Computed values

With one-shot HSE06 on r2SCAN+rVV10 orbitals and geometries, we obtain for a free-standing (010) slab of polar orthorhombic (Pca21) Hf0.5Zr0.5O2 with 6 cation layers (c as the polar axis, Hf and Zr alternating plane by plane, each face of the 27 Å² slab cell carrying 2 × (NH instead of O)) (remark: not checked against measurements; sensitive to the arrangement of H) an ionisation energy change ΔIE from the bare film (bulk band-edge reference, two-face average) of -1.51 eV.